Computed values

SnSi3O8 in P2/m | r²SCAN | mean distance from the Sn site to its 6 nearest neighbours: 2.013 Å
Sn₂S₃Se in P3m1, trigonal, lattice parameters set to W₂S₃Se values | PBE+D3(BJ) (remark: doubtful) | mean distance from the Sn site to its 6 nearest neighbours: 2.623 Å